Calculated properties

## amorphous Ta₂O₅ with 4.7 OH/nm², H2 adsorbed on a full inhibitor layer of trimethoxy(propyl)silane (bound by Si(nPr)(OMe)3 + H* → SiC5H13O2* + CH4O; 1.6 per nm²), 1.27 nm² cell
r²SCAN+rVV10 results
remark: one patch of a glass that a learned potential made; the slab has a lower form
d(H_ads–Ta_surf), shortest: 3.21 Å
Bader charge of the adsorbate: 0.00 e